First-principles data

We ran HSE06 on Li3VO4 (P2/c) and found that its mean distance from the V site to its 6 nearest neighbours is 1.899 Å.
When VRbP2O8 (No. 12) is calculated with HSE06, the mean distance from the V site to its 6 nearest neighbours is 1.840 Å.